Calculated properties

Crystal; Symmetry; Case; Functional; Result
GeSi₃; P2/m, No. 10; -; r2SCAN+SOC; volume per atom 21 Å3/atom
MgGa₂GeO₆; R3, No. 146; cell parameters taken from MgGa₂SnO₆; HSE06+BSE; n at 589 nm including e–h interaction 2.076